First-principles data

Calculations on GaMn2Zn6 (Fmmm, no. 69) with r²SCAN yield a D(EF) of 0.36 per eV per atom.
Calculations on Bi4S7Sb (Cm, no. 8) with r²SCAN+rVV10 yield a D(EF) of 0.31 per eV per atom.
With r²SCAN, we obtain for Y2Ti2Si2C (I4/mmm) a D(EF) of 0.46 per eV per atom.
Calculations on TiW5 (Cmmm, no. 65) with r²SCAN yield a D(EF) of 0.44 per eV per atom.